DFT results

- Ca2YMgTe4 in P2/m: r2SCAN+rVV10 reflectivity (450 nm) 23 %, reflectivity (550 nm) 18 %, reflectivity (633 nm) 15 %, reflectivity (650 nm) 15 %
- ordered In3.5Ga1.5Sn in P2/m: DFT (r2SCAN) reflectivity (450 nm) 80 %, reflectivity (550 nm) 79 %, reflectivity (633 nm) 79 %, reflectivity (650 nm) 79 %
- CsOsP2Rh in I-4m2: DFT (r2SCAN) reflectivity (450 nm) 40 %, reflectivity (550 nm) 39 %, reflectivity (633 nm) 40 %, reflectivity (650 nm) 40 %
- Co2Si7Zr3 in P2/m: DFT (r2SCAN) reflectivity (450 nm) 52 %, reflectivity (550 nm) 55 %, reflectivity (633 nm) 59 %, reflectivity (650 nm) 60 %